r²SCAN gives a (001)-oriented tetragonal YZrGe surface (space group I4/mmm) (7.9 Å thick film) a mean distance to the closest neighbouring atom of 2.966 Å, a slab thickness between the outermost nuclei of 5.510 Å and a minimum interatomic distance of 2.937 Å.
GGA-PBEsol predicts that a (110)-oriented tetragonal Co2AgAl3 surface (space group P4/mmm) (8.0 Å thick film) has a mean distance to the closest neighbouring atom of 2.465 Å, a slab thickness between the outermost nuclei of 6.250 Å and a minimum interatomic distance of 2.352 Å.
r²SCAN predicts that a (100)-oriented tetragonal Au2AgIn surface (space group I-4m2) (6.1 Å thick film) has a mean distance to the closest neighbouring atom of 2.864 Å, a slab thickness between the outermost nuclei of 4.567 Å and a minimum interatomic distance of 2.806 Å.
r²SCAN predicts that a (010)-oriented monoclinic LaPd2Sn2 surface (space group C2/m) (10.2 Å thick film) has a mean distance to the closest neighbouring atom of 2.762 Å, a slab thickness between the outermost nuclei of 9.433 Å and a minimum interatomic distance of 2.599 Å.
HSE gives a (110)-oriented monoclinic Ge2STe surface (space group P2_1/m) (16.4 Å thick film) a mean distance to the closest neighbouring atom of 2.533 Å, a slab thickness between the outermost nuclei of 16.52 Å and a minimum interatomic distance of 2.342 Å.
r²SCAN gives a (010)-oriented monoclinic SrV2O6 surface (space group C2/m) (7.3 Å thick film) a mean distance to the closest neighbouring atom of 1.773 Å, a slab thickness between the outermost nuclei of 5.853 Å and a minimum interatomic distance of 1.643 Å.
r²SCAN predicts that a (100)-oriented tetragonal Ba3IrO7 surface (space group P4/mbm) (3.9 Å thick film) has a mean distance to the closest neighbouring atom of 2.129 Å, a slab thickness between the outermost nuclei of 2.236 Å and a minimum interatomic distance of 1.847 Å.
r²SCAN gives a (001)-oriented monoclinic LaIrO4 surface (space group P2_1/c) (3.7 Å thick film) a mean distance to the closest neighbouring atom of 1.931 Å, a slab thickness between the outermost nuclei of 3.228 Å and a minimum interatomic distance of 1.812 Å.
GGA-PBEsol predicts that a (100)-oriented tetragonal Ag4Cu surface (space group P4/nmm) (4.3 Å thick film) has a mean distance to the closest neighbouring atom of 2.646 Å and a minimum interatomic distance of 2.379 Å.
r²SCAN predicts that the (101) surface of Zr5Te4 (space group I4/m) (3.6 Å film) has a mean distance to the closest neighbouring atom of 2.842 Å, a slab thickness between the outermost nuclei of 3.854 Å and a minimum interatomic distance of 2.749 Å.
r²SCAN predicts that a (001)-oriented orthorhombic RaAg2SiSe4 surface (space group I222) (12.5 Å thick film) has a mean distance to the closest neighbouring atom of 2.504 Å, a slab thickness between the outermost nuclei of 11.16 Å and a minimum interatomic distance of 2.282 Å.
r²SCAN predicts that the (11-20) surface of LaNiSb (space group P63/mmc) (8.7 Å film) has a mean distance to the closest neighbouring atom of 2.654 Å, a slab thickness between the outermost nuclei of 7.131 Å and a minimum interatomic distance of 2.495 Å.